DFT results

At the r2SCAN+rVV10 level, the reaction B(CH3)3(g) → B(CH3)2* + CH3* (dissociative adsorption) at two neighbouring top atoms (bare Si and bare Si) on otherwise H-covered (0001) surface of 4H-SiC (0.98 nm² cell) shows a Bader net atomic charge on the reacting B atom, transition state of 1.34 e and a Bader net atomic charge on the reacting C atom, transition state of -0.77 e.